DFT results

a mean-field microkinetic model on r2SCAN+rVV10//rev-vdW-DF2 (worse than guessing on published processes) gives thermal ALD of Ru on Ru(0001) from RuOF4, then Si2H6 (doses: 10 Pa for 2 s then 100 Pa for 10 s, with 5 s purges) (remark: this model missed its lab check; some by-products' volatility is assumed; no growth of Ru, with solid SiO2 favoured; that may be false, as this functional puts deposition too far uphill) a net Ru atom uptake per ALD cycle at 100 °C of 0.00 atoms/nm².